{"compound": "AlBN2", "space_group": "Pmc21", "system": "+1% biaxial strain in the (001) plane, other dimensions held", "method": "r2SCAN", "strain energy per atom [meV atom⁻¹]": 2.987, "average of the two in-plane principal stresses (tension taken as positive) [GPa]": 6.413}
{"compound": "CdZn3Se2Te2", "space_group": "R3m", "method": "r2SCAN+D3(BJ)", "cell volume per atom [Å³/atom]": 27}
{"compound": "Sc2O2S", "space_group": "P-3m1", "system": "-4.5% uniaxial strain along [0001], other dimensions held", "method": "r2SCAN", "strain energy per atom [meV atom⁻¹]": 23.86, "uniaxial stress (tension positive) [GPa]": -12.58}
{"compound": "MgHg2ZnTe4", "space_group": "P3m1", "method": "r2SCAN", "cell volume per atom [Å³/atom]": 33}
{"compound": "Pt4Se3S", "space_group": "I-42m", "method": "HSE06", "calculated electronic band gap [eV]": 1.2}
{"compound": "Cu2SnSb", "space_group": "R-3m", "system": "in the unit cell of Au2SnSb", "method": "BEEF-vdW", "electronic DOS in a window of about ±0.2 eV centered on the Fermi energy [states/eV per atom]": 0.543, "avg. Fermi velocity v_F [10⁵ m/s]": 7.810}
{"compound": "MgAl2S4", "space_group": "P-42m", "method": "r2SCAN+D3(BJ)", "formation energy per atom [eV per atom]": -1.4}
{"compound": "W3MoS5Se3", "space_group": "P3m1", "system": "-0.8% uniaxial deformation along [11-20]", "method": "GFN1-xTB (tight binding)", "remark": "doubtful: it relaxed to a cell whose proportions differ from the given one's by over 8%; without LO-TO splitting", "top zone-centre optical mode [cm-1]": 425}
{"compound": "InGaPAs", "space_group": "Pmm2", "system": "-1.2% uniaxial deformation along [001]", "method": "MN15", "calculated minimum direct energy gap [eV]": 2.417}
{"compound": "Ba3SrI4Br4", "space_group": "Pm", "method": "r2SCAN+D3(BJ)", "remark": "doubtful: it includes the strain energy of another functional's geometry", "formation energy per atom [eV per atom]": -2.6}
{"compound": "CoPt", "space_group": "Pmma", "method": "r2SCAN", "electronic DOS in a window of about ±0.2 eV centered on the Fermi energy [states/eV per atom]": 0.725, "avg. Fermi velocity v_F [10⁵ m/s]": 3.663, "spin polarisation near the Fermi level [%]": -61.02, "highest spin moment of any atom [μ_B]": 2.219, "measured": "CoPt (CuAuI type, P4/mmm): ordered moment = 1.6 μB (for Co, atomically ordered)"}
{"compound": "W4Si3C", "space_group": "Fmm2", "method": "OFR2", "electronic DOS in a window of about ±0.4 eV centered on the Fermi energy [states/eV per atom]": 0.347, "mixing energy relative to WC and WSi in the P-6m2 structure [meV atom⁻¹]": 253.1}
{"compound": "CrCdAlF6", "space_group": "P312", "method": "r2SCAN+SOC", "highest spin moment of any atom [μ_B]": 2.856, "max. abs. orbital moment on a single atom [μ_B]": 0.026}
{"compound": "Co2NiSn2", "space_group": "R3m", "method": "HSE06", "calculated electronic band gap [eV]": 0.0}
{"compound": "Co2PdPt5", "space_group": "I4/mmm", "system": "+2.4% uniaxial deformation along [001]", "method": "WC", "net spin moment [μ_B/atom]": 0.7}
{"compound": "ZrHfNbN3", "space_group": "P3m1", "system": "-2.25% (0001) biaxial strain", "method": "PET-OMat-S (machine-learned potential)", "cell volume per atom [Å³/atom]": 11}